crystal	case	theory	result
aqueous [Fe(C3H7NO2)(OH)(H2O)4]²⁺	octahedral, sextet, ligand bound by 1 carboxyl O, protonated at amine N; ligand, in any protonation state: β-alaninate	ωB97M-V/SMD//B3LYP-D4 with no outer waters	HOMO energy -10.637 eV; LUMO energy (may be a diffuse state) -1.317 eV; continuum solvation energy -933.7 kJ/mol; dipole moment (about the center of mass) 21.16 D
aqueous [Co(C6H5O)(H2O)5]⁺ ion	octahedral, quartet, ligand bound by 1 phenolic O; ligand, in any protonation state: phenolate	ωB97M-V/SMD//B3LYP-D4 with no outer waters	HOMO energy -8.035 eV; LUMO energy (may be a diffuse state) 0.497 eV; continuum solvation energy -321.8 kJ/mol; dipole moment (about the center of mass) 11.93 D
[ReO3Cl(OH)(H2O)]⁻ in aqueous solution	singlet state, distorted octahedral geometry	ωB97M-V/SMD//B3LYP-D4 with no outer waters	HOMO energy -9.917 eV; LUMO energy (may be a diffuse state) -0.296 eV; continuum solvation energy -266.0 kJ/mol; dipole moment (about the center of mass) 5.74 D
aqueous [Mn(C3H4N2)(OH)(H2O)4]⁺ ion	distorted octahedral, sextet, ligand bound by 1 ring N, protonated at ring N; ligand, in any protonation state: imidazole	ωB97M-V/SMD//B3LYP-D4 with no outer waters	HOMO energy -8.687 eV; LUMO energy (may be a diffuse state) 0.509 eV; continuum solvation energy -295.6 kJ/mol; dipole moment (about the center of mass) 6.90 D
aqueous [Ta(C2H3O2)(OH)5]⁻	octahedral, singlet, ligand bound by 1 carboxyl O; ligand, in any protonation state: acetate	ωB97M-V/SMD//B3LYP-D4 with no outer waters	HOMO energy -10.180 eV; LUMO energy (may be a diffuse state) 0.841 eV; continuum solvation energy -284.8 kJ/mol; dipole moment (about the center of mass) 7.38 D
aqueous [Cu(CH4N2S)(H2O)3]⁺ ion	distorted tetrahedral, singlet, ligand bound by 1 S; ligand, in any protonation state: thiourea	ωB97M-V/SMD//B3LYP-D4 with no outer waters	HOMO energy -8.360 eV; LUMO energy (may be a diffuse state) 0.435 eV; continuum solvation energy -300.2 kJ/mol; dipole moment (about the center of mass) 10.77 D
aqueous [Zn(C3H2O4)(H2O)4]	octahedral, singlet, ligand bound by 2 carboxyl O; ligand, in any protonation state: malonate	ωB97M-V/SMD//B3LYP-D4 with no outer waters	HOMO energy -9.762 eV; LUMO energy (may be a diffuse state) 0.474 eV; continuum solvation energy -287.4 kJ/mol; dipole moment 21.01 D
[SeO3(OH)]⁻ in aqueous solution	tetrahedral configuration, multiplicity 1	ωB97M-V/SMD//B3LYP-D4 with no outer waters	HOMO energy -10.586 eV; LUMO energy (may be a diffuse state) 0.644 eV; continuum solvation energy -289.8 kJ/mol; dipole moment (about the center of mass) 4.32 D
[RuF(OH)4(H2O)]⁻ in aqueous solution	octahedral, spin multiplicity 3	ωB97M-V/SMD//B3LYP-D4 with no outer waters	HOMO energy -9.174 eV; LUMO energy (may be a diffuse state) -0.347 eV; continuum solvation energy -358.4 kJ/mol; dipole moment (about the center of mass) 5.24 D
[TiO(OH)3]⁻ in aqueous solution	tetrahedral configuration, multiplicity 1	ωB97M-V/SMD//B3LYP-D4 with no outer waters	HOMO energy -10.470 eV; LUMO energy (may be a diffuse state) 0.800 eV; continuum solvation energy -296.0 kJ/mol; dipole moment (about the center of mass) 0.52 D
[WO2(C4H4O6)(OH)]⁻ in aqueous solution	distorted octahedral, singlet, ligand bound by 1 alcohol O and 2 carboxyl O, protonated at alcohol O and carboxyl O; ligand, in any protonation state: L-tartrate	ωB97M-V/SMD//B3LYP-D4 with no outer waters	HOMO energy -9.930 eV; LUMO energy (may be a diffuse state) 0.852 eV; continuum solvation energy -288.2 kJ/mol; dipole moment (about the center of mass) 8.99 D
aqueous [VO(HO2)(O2)(H2O)]	roughly pentagonal pyramidal, singlet, ligand bound by 3 O and 1 OH, protonated at coordinated O; ligand, in any protonation state: peroxide	ωB97M-V/SMD//B3LYP-D4 with no outer waters	HOMO energy -9.728 eV; LUMO energy (may be a diffuse state) 0.014 eV; continuum solvation energy -114.4 kJ/mol; dipole moment 7.18 D
PtCl5(OH)²⁻ (aq)	octahedral, S = 0	ωB97M-V/SMD//B3LYP-D4 with no outer waters	HOMO energy -9.498 eV; LUMO energy (may be a diffuse state) -0.885 eV; continuum solvation energy -710.5 kJ/mol; dipole moment (about the center of mass) 1.89 D
aqueous [CoF2(OH)(H2O)]⁻	tetrahedral, quartet	ωB97M-V/SMD//B3LYP-D4 with no outer waters	HOMO energy -9.059 eV; LUMO energy (may be a diffuse state) 0.774 eV; continuum solvation energy -334.8 kJ/mol; dipole moment (about the center of mass) 6.71 D
aqueous C3H3NS	singlet; ligand, in any protonation state: thiazole	ωB97M-V/SMD//B3LYP-D4 with no outer waters	HOMO energy -9.382 eV; LUMO energy (may be a diffuse state) 1.013 eV; continuum solvation energy -18.1 kJ/mol; dipole moment 2.37 D
[Fe(C4H3O6)(H2O)3] species in an aqueous medium	octahedral, sextet, ligand bound by 1 alcohol O and 2 carboxyl O, protonated at alcohol O; ligand, in any protonation state: L-tartrate	ωB97M-V/SMD//B3LYP-D4 with no outer waters	HOMO energy -9.605 eV; LUMO energy (may be a diffuse state) -1.032 eV; continuum solvation energy -275.1 kJ/mol; dipole moment 24.11 D
aqueous [Ga(C2H7O7P2)(H2O)4]²⁺	octahedral, singlet, ligand bound by 2 phosphoryl O, protonated at alcohol O and phosphoryl O ×3; ligand, in any protonation state: 1-hydroxyethane-1,1-diphosphonate	ωB97M-V/SMD//B3LYP-D4 with no outer waters	HOMO energy -10.657 eV; LUMO energy (may be a diffuse state) 0.242 eV; continuum solvation energy -954.9 kJ/mol; dipole moment (about the center of mass) 23.03 D
In(C6H4N3)(H2O)6²⁺ (aq)	pentagonal bipyramidal, singlet, ligand bound by 1 ring N; ligand, in any protonation state: benzotriazole	ωB97M-V/SMD//B3LYP-D4 with no outer waters	HOMO energy -8.834 eV; LUMO energy (may be a diffuse state) 0.025 eV; continuum solvation energy -972.3 kJ/mol; dipole moment (about the center of mass) 23.73 D
[Fe(NH3)(H2O)5]3+ cation in aqueous media	octahedral coordination, spin sextet	ωB97M-V/SMD//B3LYP-D4 with no outer waters	HOMO energy -12.102 eV; LUMO energy (may be a diffuse state) -2.554 eV; continuum solvation energy -1929.2 kJ/mol; dipole moment (about the center of mass) 4.46 D
aqueous I⁻	singlet	ωB97M-V/SMD//B3LYP-D4 with no outer waters	HOMO energy -8.031 eV; LUMO energy (may be a diffuse state) 1.075 eV; continuum solvation energy -234.9 kJ/mol
Ni(C3H4N2)2(H2O)4²⁺ (aq)	octahedral, triplet, ligand bound by 2 ring N, protonated at ring N ×2; ligand, in any protonation state: pyrazole	ωB97M-V/SMD//B3LYP-D4 with no outer waters	HOMO energy -9.806 eV; LUMO energy (may be a diffuse state) 0.483 eV; continuum solvation energy -781.8 kJ/mol; dipole moment (about the center of mass) 7.58 D
[Mg(C2H6O7P2)(H2O)4] species in an aqueous medium	octahedral, singlet, ligand bound by 2 phosphoryl O, protonated at alcohol O and phosphoryl O ×2; ligand, in any protonation state: 1-hydroxyethane-1,1-diphosphonate	ωB97M-V/SMD//B3LYP-D4 with no outer waters	HOMO energy -9.772 eV; LUMO energy (may be a diffuse state) 0.474 eV; continuum solvation energy -304.3 kJ/mol; dipole moment 24.21 D
[MoF5(H2O)]⁻ in aqueous solution	octahedral, spin multiplicity 3	ωB97M-V/SMD//B3LYP-D4 with no outer waters	HOMO energy -8.499 eV; LUMO energy (may be a diffuse state) -0.298 eV; continuum solvation energy -303.6 kJ/mol; dipole moment (about the center of mass) 9.89 D
aqueous [In(HCO3)(OH)(H2O)4]⁺	octahedral, singlet, ligand bound by 1 O, protonated at O; ligand, in any protonation state: carbonate	ωB97M-V/SMD//B3LYP-D4 with no outer waters	HOMO energy -10.877 eV; LUMO energy (may be a diffuse state) 0.093 eV; continuum solvation energy -384.8 kJ/mol; dipole moment (about the center of mass) 2.63 D
[Si(C2H4NO2)(OH)3] species in an aqueous medium	trigonal bipyramidal, singlet, ligand bound by 1 amine N and 1 carboxyl O; ligand, in any protonation state: glycinate	ωB97M-V/SMD//B3LYP-D4 with no outer waters	HOMO energy -10.683 eV; LUMO energy (may be a diffuse state) 0.687 eV; continuum solvation energy -95.1 kJ/mol; dipole moment 6.44 D
[Cu(C3H5NO2S)(H2O)3] species in an aqueous medium	square pyramidal, doublet, ligand bound by 1 amine N and 1 thiol S; ligand, in any protonation state: L-cysteinate	ωB97M-V/SMD//B3LYP-D4 with no outer waters	HOMO energy -8.188 eV; LUMO energy (may be a diffuse state) -0.627 eV; continuum solvation energy -224.6 kJ/mol; dipole moment 21.43 D
aqueous [Sb(C4H4O6)(OH)(H2O)]	seesaw, singlet, ligand bound by 1 alcohol O and 1 carboxyl O, protonated at alcohol O and carboxyl O; ligand, in any protonation state: L-tartrate	ωB97M-V/SMD//B3LYP-D4 with no outer waters	HOMO energy -10.080 eV; LUMO energy (may be a diffuse state) 0.633 eV; continuum solvation energy -184.4 kJ/mol; dipole moment 17.14 D
aqueous [Mn(NH2OH)(OH)(H2O)4]⁺ ion	octahedral, sextet, ligand bound by 1 amine N, protonated at O on N; ligand, in any protonation state: hydroxylamine	ωB97M-V/SMD//B3LYP-D4 with no outer waters	HOMO energy -8.648 eV; LUMO energy (may be a diffuse state) 0.462 eV; continuum solvation energy -345.0 kJ/mol; dipole moment (about the center of mass) 10.57 D
VO3(OH)²⁻ (aq)	tetrahedral configuration, multiplicity 1	ωB97M-V/SMD//B3LYP-D4 with no outer waters	HOMO energy -9.115 eV; LUMO energy (may be a diffuse state) 1.002 eV; continuum solvation energy -984.2 kJ/mol; dipole moment (about the center of mass) 4.51 D
aqueous [HfCl3(OH)(H2O)2]	octahedral, singlet	ωB97M-V/SMD//B3LYP-D4 with no outer waters	HOMO energy -10.471 eV; LUMO energy (may be a diffuse state) 0.496 eV; continuum solvation energy -116.6 kJ/mol; dipole moment 9.79 D
aqueous [Fe(C7H3NO4)(H2O)3]⁺	distorted octahedral, sextet, ligand bound by 2 carboxyl O and 1 ring N; ligand, in any protonation state: dipicolinate	ωB97M-V/SMD//B3LYP-D4 with no outer waters	HOMO energy -10.401 eV; LUMO energy (may be a diffuse state) -1.810 eV; continuum solvation energy -411.4 kJ/mol; dipole moment (about the center of mass) 11.73 D
[Cu(C6H12NO4)(H2O)] species in an aqueous medium	roughly tetrahedral, singlet, ligand bound by 1 alcohol OH, 1 amine N and 1 carboxyl O, protonated at alcohol O and coordinated alcohol O; ligand, in any protonation state: bicinate	ωB97M-V/SMD//B3LYP-D4 with no outer waters	HOMO energy -7.831 eV; LUMO energy (may be a diffuse state) 0.739 eV; continuum solvation energy -171.3 kJ/mol; dipole moment 19.72 D